Computed values

PET-OMat-S (machine-learned potential) gives Ni₇PtSi₈ (#8) an atomic volume of 12.6 Å³ per atom.